Within r2SCAN+rVV10, a surface N atom (bonded to 3 Si, and to Hf of the adsorbate; 1.5 Å below the adsorbate-free surface's top heavy atom) beside intact adsorbed Hf(OMe)4 on amorphous Si3N4 with 4.3 NH2 and 4.3 NH per nm² (coverage 0.86 per nm²) (remark: one small patch, and a learned potential made the glass; the surface is metastable, as it has a lower form) is found to have a shortest N-Si bond distance of 1.79 Å, a longest N–Si bond length of 1.85 Å and a surface–adsorbate N–Hf bond length of 2.24 Å. Within GGA-PBEsol, a cadmium substitutional on molybdenum in C11b MoSi2 (remark: not checked against measurements) is found to have a ΔEf at a hydrostatic volume change ΔV/V0 = -1.5% of 184 meV, a ΔEf at a hydrostatic volume change ΔV/V0 = +1.5% of -185 meV, a strain-induced change in formation energy, (001) biaxial strain of -2% of 466 meV, a strain-induced change in formation energy, (001) biaxial strain of +2% of -544 meV, a ΔEf at -1% strain under uniaxial stress along [100] of 84 meV and a ΔEf at +1% strain under uniaxial stress along [100] of -103 meV. Within r2SCAN ΔSCF on r2SCAN+rVV10 geometries, an N atom (in C2H6NSi; bonded to 2 C and Si) of reacted SiH3(NMe2) (split into C2H6NSi (on Rh) and 3 × H (on Rh)) on pristine rhodium (111) substrate (θ = 1.01 nm⁻²) (remark: not checked against measurements; other products may be lower) is found to have a core-level N 1s binding-energy shift (relative to N bonded to 2 C and Si in gaseous SiH3(NMe2), after adding the adsorbate-free surface's work function) of -0.90 eV, an initial-state part of the N 1s shift (relative to N bonded to 2 C and Si in gaseous SiH3(NMe2), after adding the adsorbate-free surface's work function) of 1.54 eV and a final-state (screening) part of the N 1s shift (relative to N bonded to 2 C and Si in gaseous SiH3(NMe2), after adding the adsorbate-free surface's work function) of -2.44 eV. rock-salt AlN doped with 16.7 at.% Cr (cation basis) (relaxed lattice parameters and positions (zero stress), one Al40Cr8N48 SQS, no configurational averaging) was studied in r2SCAN+rVV10 (remark: not checked against measurements; an electronic state is unsure), where its cell parameter a equals 4.059 Å. Within ωB97M(2)//PBE0-D3(BJ), the gas-phase reaction AlCl2(StBu) → AlCl2 + StBu (remark: not checked against measurements) is found to have a bond dissociation energy at 298 K (as an enthalpy) of 373.1 kJ/mol. Within transition-state theory on r2SCAN+rVV10, bis(ethylcyclopentadienyl)ruthenium adsorbed on a full inhibitor layer of trimethoxy(propyl)silane (bound by Si(nPr)(OMe)3 + H* → SiC5H13O2* + CH4O; 1.6 per nm²), less one molecule per cell, on a-Ta2O5 with a surface OH coverage of 4.7 per nm² (in-plane cell area 1.27 nm², pressure of the gas 10 Pa) (remark: not checked against measurements; one patch of a glass that a learned potential made; the slab has a lower form; with estimated vibrations) is found to have a lg θeq for molecular adsorption at 250 °C, with no reactions considered of -4.0. A surface Ru atom (bonded to 6 Al and 4 Ru, and to Cl of the adsorbate; 0.2 Å above the adsorbate-free surface's top heavy atom; one of 3 alike) beside intact adsorbed SnCl4 on pristine RuAl(110) (θ = 1.00 nm⁻²) was studied in r2SCAN ΔSCF on r2SCAN+rVV10 geometries (remark: its lab check passed, but had no case like this; partly dissociated, with a bond stretched by over 18%; its calibration, in a metal, may not carry over; at best metastable, as a reacted form is lower), where its Ru 3d5/2 core-level binding energy (CLBE, Fermi-level reference, aligned to one measured peak) equals 278.84 eV. The etch step F2(g) → F (on a further H) + F (on the site's neighbour Si), with the surface's Si-H parted, which frees HF (the first reaction of F2 near the Si-Si chain bond of (*Si)(*SiH)2SiF) on H/Si(110) at a coverage of one H on every top-layer Si atom (1.25 nm² surface cell) was studied in r2SCAN+rVV10 (remark: its k-points omit Γ, so the gap may be too wide), where its E_HOMO (slab, before reaction, vs. vacuum) equals -5.45 eV and its lowest unoccupied level of the slab relative to the vacuum level before reaction equals -3.37 eV. Within ωB97M(2) with measured sublimation enthalpies and rev-vdW-DF2's formation energy of the solid, the reaction 1/2 [CoCl2]2(g) + 3 Si2Cl6(g) → CoSi(s) + 5 SiCl4(g) (remark: the same calculation in ωB97M-V missed its lab check) is found to have a reaction enthalpy at 298 K of -3.51 eV. the gas-phase protolysis Ru(EtCp)2 + N2H4 → Ru(NH2NH)(EtCp) + EtCpH (EtCpH: 1-ethylcyclopentadiene) was studied in transition-state theory with Eckart tunneling on PBE0-D3(BJ)//ωB97X-D3(BJ) (remark: the same calculation in ωB97M-V missed its lab check on rates; part of the path wasn't followed, so the barrier may be higher), where its log₁₀ of the second-order rate constant (cm³ molecule⁻¹ s⁻¹) in the infinite-pressure limit at 100 °C equals -40.8, its log₁₀ of the second-order rate constant (cm³ molecule⁻¹ s⁻¹) in the infinite-pressure limit at 200 °C equals -35.3, its log₁₀ of the second-order rate constant (cm³ molecule⁻¹ s⁻¹) in the infinite-pressure limit at 300 °C equals -31.7 and its log₁₀ of the second-order rate constant (cm³ molecule⁻¹ s⁻¹) in the infinite-pressure limit at 400 °C equals -29.1. Within harmonic transition-state theory on RPBE//rev-vdW-DF2, the dissociation of TiBr* into Ti* and Br* on Si-terminated C49 TiSi2(021) (lattice parameters a < c < b) (remark: the surface itself rearranges) is found to have a log₁₀ of the forward rate constant kf (s⁻¹) at 200 °C of -2.1, a log₁₀ of the forward rate constant kf (s⁻¹) at 300 °C of 0.4, a log₁₀ of the forward rate constant kf (s⁻¹) at 400 °C of 2.1 and a log10(k_rev/s⁻¹) at 300 °C, per site at unit coverages of 8.0. Within r²SCAN, costibite (CoSSb) (r²SCAN geometry, a < b < c setting) (remark: its Fermi surface is small, so slight doping could change this greatly; it has a gap, or nearly one, in some functional, so may be no metal) is found to have a specific Sharvin conductance, (111) plane of 0.0147 ×10¹⁵ S/m². cleavage of the Ir(CO)–Cl bond in gas-phase IrCl(CO) was studied in r2SCAN-D4//ωB97X-D3(BJ) (remark: not checked against measurements), where its dissociation energy at 0 K equals 3.52 eV. The band of the Ge-H stretch of GeH bonded to three Ge (one mode per cell) at the reacting site before the step GeH4(g) → GeH3* + H* (at two bonded surface atoms (bare Ge and bare Ge)) on Ge(110) with adsorbed H covering the rest of the surface (cell area 1.4 nm²) was studied in r2SCAN+rVV10, where its vibrational frequency in the harmonic approximation equals 2020 cm-1, its ν_anh (Morse estimate) equals 1939 cm-1 and its harmonic frequency ω of the deuterated analog (D for H) equals 1438 cm-1. the (21-30)-oriented 180° domain wall in ZnO with the wurtzite structure (IDB*, kink density 1 per 2.5 cells, wall displacement via kink migration, εxx = εyy = +5% with z along the polar axis) was studied in HSE06 on r2SCAN+rVV10 geometries (remark: not checked against measurements), where its γDW equals 118.2 mJ/m² and its domain-wall sideways-motion barrier per unit area (entire wall advancing one step) equals 37.1 mJ/m². Within r²SCAN, an O atom (bonded to 3 In and 1 Ga; 3.47 Å from the defect) at interstitial H (charge -1; as H on metal; nearest metals In at 1.8 Å, In at 2.1 Å, In at 2.9 Å, In at 2.9 Å and In at 3.2 Å) in a-InGaZnO (In:Ga:Zn = 10:1:1) (remark: such values missed their lab check; a learned potential made the glass; usually not the lowest form at this charge) is found to have a NQCC C_Q for ¹⁷O of 2.90 MHz and an EFG asymmetry parameter η of 0.73.